Q: What does r2SCAN+rVV10 give for a surface F atom (bonded to 3 Y; level with the surface's top heavy atom) of fluorinated bixbyite Y2O3(111), with 3.1 bridging F per nm²?
A: The shortest F-Y bond distance is 2.33 Å and the length of the longest fluorine–yttrium bond is 2.87 Å.